Simulation summary

Mn$_5$Rh in #189
functional: DFT (r2SCAN)
cell volume per atom: 11.0 Å^3/atom

CdZn$_4$Se$_4$Te in #160, external pressure of 0.5 GPa
functional: r2SCANh+SOC
calculated E$_g$: 0.48 eV

BaHfIrAl in #216
functional: DFT-PBEsol
remark: without LO-TO splitting
highest Γ-point phonon frequency: 237 cm^-1

NaFeO$_6$I in #149
functional: MACE-MPA-0+D3(BJ) (machine-learned potential)
remark: without LO-TO splitting
highest Γ-point phonon frequency: 651 cm^-1